Simulation summary

Compound & Symmetry & Case & Method & Remark & Result \\
\hline
Zr3TaC4 & Pm-3m & - & r2SCAN & - & volume 12.5 Å³ per atom \\
hexagonal La2O3 & P-3m1 & Zr on La's site next to a vacancy of O & HSE06 & - & binding energy (positive if they attract) (Fermi level at the host's own trapped hole's level) 0.59 eV; binding energy (positive if they attract) (Fermi level at mid-gap) 0.59 eV \\
Ba$_{3}$ZnON$_{2}$ & P4/mmm & sulfur substitutional on nitrogen & r²SCAN with HSE06 band edges & further charges may be stable & transition level above valence band (+1/0) 1.29 eV; transition level below conduction band (+1/0) 0.00 eV \\
wurtzite BeO & P63mc & vacancy of Be next to a vacancy of O & HSE06 & another spin is within 0.1 eV & net spin moment (charge +2) 2 μB \\
BaTi$_{4}$(PO$_{4}$)$_{6}$ & R$\bar{3}$ & - & r2SCAN & - & volume 13.2 Å³ per atom \\
CrBr3 & R-3 & (10-17) surface, ending in Br over Br, Br, Cr, Br and Cr & r²SCAN+U+rVV10 & - & surface energy 0.30 J/m² \\
Mo$_{5}$Ge$_{3}$ & I4/mcm & isolated Si impurity & r2SCAN & it replaces Ge; with a chemical potential of -0.14 eV for the replaced atom & heat of solution from its element -0.92 eV \\
K6Pb2O5 & P-1 & (101) surface, ending in O over 2 K & r2SCAN & - & outer atoms move out from slab middle (O) -1.23 Å \\
Fe$_{2}$BeSi & I4/mmm & - & r2SCAN & - & nearest neighbours (Fe–Be) 2.35 Å; nearest neighbours (Fe–Si) 2.35 Å \\
La$_{3}$NbO$_{7}$ & C222$_{1}$ & (110) surface, outermost layer O, subsurface 2 O and, on the other side, outermost layer O, subsurface O and 2 O & r2SCAN & - & mean surface energy 0.87 J/m²; filled surface states above valence top 0.36 eV; mean tensile surface stress averaged over directions 1.3 N/m \\
Sr$_{2}$In$_{3}$Bi$_{3}$ & Pmmm & (112) surface, outermost layer In, subsurface Sr$_{2}$InBi$_{3}$ & r²SCAN+rVV10 & - & surface energy 0.52 J/m² \\
Ca$_{4}$In$_{2}$N & I4$_{1}$/amd & (001) surface, outermost layer In, subsurface Ca & r2SCAN & - & tensile surface stress averaged over directions 0.2 N/m \\
β-silicon nitride & - & germanium substitutional on silicon adjacent to antisite silicon on the nitrogen sublattice & r2SCAN & Ge_Si–Si_N(0) can rearrange into a lower defect; Ge_Si–Si_N can rearrange into a lower defect & metastable transition level above valence band (0/-1) 1.62 eV \\
BaZnP2O7 & P-1 & neutral P vacancy, site 2i at 0.29 0.69 0.9, P-rich & r2SCAN & - & unrelaxed formation energy 16.07 eV; change of net moment 1 μB \\
ordered Ga$_{0.75}$Al$_{0.25}$P & P$\bar{4}$3m & oxygen substitutional on phosphorus & HSE06 & - & emission width at 300 K (hole capture at charge 0) 0.33 eV \\
KCu$_{4}$As$_{2}$ & R$\bar{3}$m & (10$\bar{1}$1) surface, outermost layer half a plane of K, subsurface Cu & r2SCAN & - & outer atoms move out from slab middle (K) 0.17 Å \\